DFT results

Formula & System & Theory & Remark & Lower limit of log10 of the uptake-rate ratio Cu(111)/HfO2 at 150 °C & Upper limit of log10 of the uptake rate on Cu(111) over that on HfO2 at 150 °C \\
\hline
pair of bare Cu(111) and, as its reference, amorphous HfO2 with 6.7 OH/nm² & initial uptake of HfCl4 after the inhibitor 2,2,6,6-tetramethyl-3,5-heptanedione (enol) (100 Pa; a full layer wherever it stays), precursor supplied at 10 Pa & transition-state theory on r2SCAN+rVV10 (no better than guessing on published processes) & this method missed its lab check on sticking probabilities; first steps on ideal surfaces, not a film's selectivity; one patch of a glass that a learned potential made; the limits are for a further step that takes 1 s or no time; this approach missed its lab check on selectivity; uptake on Cu(111) may be too high & 3.3 & 5.5 \\